[HSEsol] lithium niobate (001) surface [C2/c, No. 15], 14.7 Å thick: E_vac − E_VBM = 7.22 eV